Calculations on a (110)-oriented surface of cubic MoNb2Ti in Fm-3m, #225 (thickness t = 6.8 Å) with SG4 yield a theoretical band gap of 0.00 eV.